{"formula": "hexagonal La2O3", "sg": "P-3m1", "case": "F on O's site next to a vacancy of O, charge -1, spin 1, on the O site with 6 La at a mean 2.73 Å and the O site with 4 La at a mean 2.39 Å, about Cs symmetry", "xc": "DFT-HSE06", "N↑ − N↓ summed over all F atoms [electrons]": 0.04, "N↑ − N↓ summed over all La atoms [electrons]": 1.29, "N↑ − N↓ summed over all O atoms [electrons]": 0.67}
{"formula": "ZrSiO4", "sg": "I41/amd", "case": "F on O's site next to a vacancy of O, charge 0, spin 1/2, about Cs symmetry", "xc": "PBEsol on HSE06 geometries", "remark": "this charge is never the stable one", "N↑ − N↓ summed over all F atoms [electrons]": 0.05, "N↑ − N↓ summed over all O atoms [electrons]": 0.24, "N↑ − N↓ summed over all Si atoms [electrons]": 0.35, "N↑ − N↓ summed over all Zr atoms [electrons]": 0.37}
{"formula": "MgO", "case": "F–vacancy complex (F_O–v_Mg), spin-1/2 center with net charge 0 and nearly C4v symmetry", "xc": "r²SCAN on HSE06 geometries", "remark": "HSE06, which gave the structure, may spread the hole too far", "N↑ − N↓ summed over all F atoms [electrons]": 0.00, "N↑ − N↓ summed over all Mg atoms [electrons]": -0.02, "N↑ − N↓ summed over all O atoms [electrons]": 1.02}
{"formula": "bixbyite In2O3", "case": "Mo–F complex (Mo_In–F_i), Q = 0, S = 1, In site, CN 6, avg. d(In–O) = 2.19 Å, ~C1", "xc": "DD-PBE0 on HSE06 geometries", "N↑ − N↓ summed over all F atoms [electrons]": 0.03, "N↑ − N↓ summed over all In atoms [electrons]": 0.06, "N↑ − N↓ summed over all Mo atoms [electrons]": 1.65, "N↑ − N↓ summed over all O atoms [electrons]": 0.27}
{"formula": "ordered Hf0.5Zr0.5O2", "sg": "Pc, no. 7", "case": "F–Ti complex (F_O–Ti_Hf), polar orthorhombic phase, alternating Hf/Zr (001) layers, charge state +2, S = 1/2, O site coordinated by 1 Hf and 2 Zr (average distance 2.11 Å), approximately C1 symmetry", "xc": "DD-PBE0 on HSE06 geometries", "N↑ − N↓ summed over all F atoms [electrons]": 0.00, "N↑ − N↓ summed over all Hf atoms [electrons]": -0.01, "N↑ − N↓ summed over all O atoms [electrons]": 1.05, "N↑ − N↓ summed over all Ti atoms [electrons]": -0.04, "N↑ − N↓ summed over all Zr atoms [electrons]": -0.01}
{"formula": "monoclinic HfO2", "case": "F–In complex (F_O–In_Hf), charge state +1, total spin 1/2, O site with CN = 3 (avg. O–Hf 2.08 Å), point group ≈ C1", "xc": "r²SCAN on HSE06 geometries", "N↑ − N↓ summed over all F atoms [electrons]": 0.00, "N↑ − N↓ summed over all Hf atoms [electrons]": -0.04, "N↑ − N↓ summed over all In atoms [electrons]": 0.00, "N↑ − N↓ summed over all O atoms [electrons]": 1.04}